DFT results

## KNa2N9 in C2/m
r²SCAN+rVV10 results
remark: doubtful: it includes the strain energy of another functional's geometry
enthalpy of mixing ΔH_mix from the C2/m end members NaN3 and KN3: 5.376 meV/atom